Calculated properties

Q: What does SOGGA11 give for CsNa2SbSeS3 (space group Cm) (remark: doubtful: it includes the strain energy of another functional's geometry)?
A: The ΔH_f is -0.60 eV atom⁻¹.

Q: What does r²SCAN give for rhombohedral Al₃In₄Sb₃As₄ (space group R3m, No. 160)?
A: The ΔH_f is -0.34 eV atom⁻¹.

Task: estimate the SG4 result for cubic Cs₃TeH (space group Pm-3m, No. 221).
Answer: ΔH_f -0.62 eV atom⁻¹

Task: estimate the optPBE-vdW result for rhombohedral In₂ScLaO₆ (space group R-3, No. 148).
Answer: ΔH_f -2.67 eV atom⁻¹